Calculated properties

According to transition-state theory on r2SCAN+rVV10, the etch step (*Ge)2(*GeF)SiF + HF(g) → (*Ge)2SiF2 + *GeHF (HF breaking the Si-Ge dimer bond; Ge in place of three of the site's Si neighbours) on Si(100)-(2×1):F with one F on each dimer atom (periodic surface cell, 1.18 nm² in area) (remark: this method missed its lab check on barriers) has a log10 of the rate of passing over the activation barrier in s⁻¹ per available site, gas reactant at 1 Torr, 25 °C of -11.7, a log10 of the rate of passing over the activation barrier in s⁻¹ per available site, gas reactant at 1 Torr, 250 °C of -5.4, a log10 of the rate of passing over the activation barrier in s⁻¹ per available site, gas reactant at 1 Torr, 600 °C of -1.9, a base-10 logarithm of the forward rate constant in s⁻¹ at 25 °C, with the adsorbed state as the initial state of -9.2, a base-10 logarithm of the forward rate constant in s⁻¹ at 250 °C, with the adsorbed state as the initial state of 0.3 and a base-10 logarithm of the forward rate constant in s⁻¹ at 600 °C, with the adsorbed state as the initial state of 5.4.